formula  symmetry  theory  remark  result
ReCdO4Br  C2/m  r²SCAN shifted to the HSE06 gap  -  n∞ 1.86; electronic dielectric constant 3.45; refractive index at a wavelength of 589 nm 1.91; static electronic birefringence 0.055; optical birefringence at 589 nm 0.061; Abbe's number 24
Sr5ZrTi4O15  P4/mmm  r²SCAN shifted to the HSE06 gap  -  n∞ 2.16; electronic dielectric constant 4.68; refractive index at a wavelength of 589 nm 2.24; static electronic birefringence 0.012; optical birefringence at 589 nm 0.012; Abbe's number 21
GeVI4  C2/m  r²SCAN+U+rVV10 shifted to the HSE06 gap  -  n∞ 2.49; electronic dielectric constant 6.18; refractive index at a wavelength of 589 nm 2.69; static electronic birefringence 0.126; optical birefringence at 589 nm 0.181; direct optical absorption onset E_onset at 1 μm⁻¹ 2.86 eV
CsRb3Cu2As2  Pm  r²SCAN+rVV10 shifted to the HSE06 gap  -  n∞ 2.48; electronic dielectric constant 6.14; refractive index at a wavelength of 589 nm 2.94; static electronic birefringence 0.301; optical birefringence at 589 nm 0.672; direct optical absorption onset E_onset at 1 μm⁻¹ 1.96 eV
rubidium tetrachloroferrate(III)  Pnma  r²SCAN+U+rVV10 shifted to the HSE06 gap  -  n∞ 1.73; electronic dielectric constant 2.98; refractive index at a wavelength of 589 nm 1.78; static electronic birefringence 0.015; optical birefringence at 589 nm 0.016; Abbe's number 17
PaNiKS4  P-1  r²SCAN shifted to the HSE06 gap  -  n∞ 2.56; electronic dielectric constant 6.56; refractive index at a wavelength of 589 nm 3.03; static electronic birefringence 0.409; optical birefringence at 589 nm 0.805; direct optical absorption onset E_onset at 1 μm⁻¹ 2.19 eV
Na2LiMnCl6  P1  r²SCAN+U shifted to the HSE06 gap  -  n∞ 1.83; electronic dielectric constant 3.36; refractive index at a wavelength of 589 nm 1.84; static electronic birefringence 0.244; optical birefringence at 589 nm 0.564; direct optical absorption onset E_onset at 1 μm⁻¹ 1.95 eV
BiSn2Rb2As  P3m1  r²SCAN+rVV10 shifted to the HSE06 gap  -  n∞ 3.55; electronic dielectric constant 12.6; refractive index at a wavelength of 589 nm 4.11; static electronic birefringence 0.488; optical birefringence at 589 nm 1.287; direct optical absorption onset E_onset at 1 μm⁻¹ 0.44 eV
NaCo2(SO3)2(OH)·H2O  P-1  r²SCAN+U+rVV10 shifted to the HSE06 gap  -  n∞ 1.71; electronic dielectric constant 2.91; refractive index at a wavelength of 589 nm 1.73; static electronic birefringence 0.096; optical birefringence at 589 nm 0.101; Abbe's number 47
Pu2H2I3Br  P3m1  r²SCAN+rVV10 shifted to the HSE06 gap  -  n∞ 2.16; electronic dielectric constant 4.65; refractive index at a wavelength of 589 nm 2.23; static electronic birefringence 0.057; optical birefringence at 589 nm 0.101; Abbe's number 15
Ho7FeI12  R-3  r²SCAN+rVV10 shifted to the HSE06 gap  -  n∞ 2.76; electronic dielectric constant 7.59; refractive index at a wavelength of 589 nm 2.74; static electronic birefringence 0.242; optical birefringence at 589 nm 0.171; direct optical absorption onset E_onset at 1 μm⁻¹ 0.60 eV
MoS2Br12  C2/m  r²SCAN+U+rVV10 shifted to the HSE06 gap  -  n∞ 2.38; electronic dielectric constant 5.68; refractive index at a wavelength of 589 nm 2.83; static electronic birefringence 0.455; optical birefringence at 589 nm 0.613; direct optical absorption onset E_onset at 1 μm⁻¹ 1.38 eV
TaPdAcO6  P-31c  r²SCAN shifted to the HSE06 gap  -  n∞ 2.20; electronic dielectric constant 4.84; refractive index at a wavelength of 589 nm 2.30; static electronic birefringence 0.133; optical birefringence at 589 nm 0.163; Abbe's number 16
ordered Sn0.5Ge0.5S2  C2/m  r²SCAN+rVV10 shifted to the HSE06 gap  -  n∞ 2.74; electronic dielectric constant 7.51; refractive index at a wavelength of 589 nm 3.02; static electronic birefringence 0.169; optical birefringence at 589 nm 0.133; direct optical absorption onset E_onset at 1 μm⁻¹ 2.24 eV
Os3CaBa2O12  C2  r²SCAN shifted to the HSE06 gap  -  n∞ 2.78; electronic dielectric constant 7.73; refractive index at a wavelength of 589 nm 2.31; static electronic birefringence 0.345; optical birefringence at 589 nm 0.490; direct optical absorption onset E_onset at 1 μm⁻¹ 1.45 eV
HgCdZnF6  P-31c  r²SCAN shifted to the HSE06 gap  -  n∞ 1.60; electronic dielectric constant 2.57; refractive index at a wavelength of 589 nm 1.62; static electronic birefringence 0.043; optical birefringence at 589 nm 0.046; Abbe's number 46
LaMnSe3  P21/c  r²SCAN+rVV10 shifted to the HSE06 gap  -  n∞ 4.18; electronic dielectric constant 17.5; refractive index at a wavelength of 589 nm 2.79; static electronic birefringence 1.607; optical birefringence at 589 nm 0.690; direct optical absorption onset E_onset at 1 μm⁻¹ 0.45 eV
C25H24AgN8O3P  P1  r²SCAN+rVV10 shifted to the HSE06 gap  -  n∞ 1.76; electronic dielectric constant 3.08; refractive index at a wavelength of 589 nm 1.80; static electronic birefringence 0.083; optical birefringence at 589 nm 0.087; Abbe's number 26
Nb4Ti3Ba2O18  P21/c  r²SCAN shifted to the HSE06 gap  -  n∞ 2.19; electronic dielectric constant 4.79; refractive index at a wavelength of 589 nm 2.26; static electronic birefringence 0.043; optical birefringence at 589 nm 0.046; Abbe's number 25
AuLi2NaO2  Pnnm  r²SCAN shifted to the HSE06 gap + SOC  -  n∞ 2.09; electronic dielectric constant 4.36; refractive index at a wavelength of 589 nm 2.18; static electronic birefringence 0.161; optical birefringence at 589 nm 0.237; Abbe's number 15
UInMg2S6  R3  r²SCAN shifted to the HSE06 gap  -  n∞ 2.50; electronic dielectric constant 6.23; refractive index at a wavelength of 589 nm 2.67; static electronic birefringence 0.014; optical birefringence at 589 nm 0.024; direct optical absorption onset E_onset at 1 μm⁻¹ 3.03 eV
Lu2PoO2  I4/mmm  r²SCAN shifted to the HSE06 gap + SOC  -  n∞ 2.83; electronic dielectric constant 8.03; refractive index at a wavelength of 589 nm 3.11; static electronic birefringence 0.462; optical birefringence at 589 nm 0.635; direct optical absorption onset E_onset at 1 μm⁻¹ 1.47 eV
Zn(IO3)2·2H2O  P-1  r²SCAN+rVV10 shifted to the HSE06 gap  -  n∞ 1.90; electronic dielectric constant 3.60; refractive index at a wavelength of 589 nm 1.94; static electronic birefringence 0.198; optical birefringence at 589 nm 0.220; Abbe's number 31
Er2C3O9  I213  r²SCAN shifted to the HSE06 gap  4f levels left out  n∞ 1.63; electronic dielectric constant 2.65; refractive index at a wavelength of 589 nm 1.64; Abbe's number 62; direct optical absorption onset E_onset at 1 μm⁻¹ 7.93 eV; computed E_onset − Eg 0.09 eV